r2SCAN+rVV10 gives HCOOH adsorbed on bare (111) face of copper (slab cell with a surface area of 0.88 nm²) a shortest distance from the molecule's O to the surface's Cu of 2.12 Å and a net Bader charge of the adsorbed molecule of -0.05 e.
r2SCAN+rVV10 predicts that tricarbonyl(trimethylenemethane)ruthenium adsorbed on a full inhibitor layer of acetic acid (bound by AcOH + OH* → C2H3O2* + H2O; 5.6 per nm²), less one molecule per cell, on Cu native-oxide surrogate, Cu$_2$O(100) with 5.6 bridging OH per square nanometer (slab cell with a surface area of 1.43 nm²) has a shortest distance from the molecule's O to the surface's Cu of 2.96 Å, a height of the precursor's Ru above the undisturbed layer's top heavy atom of 1.5 Å and a net Bader charge of the adsorbed molecule of -0.02 e.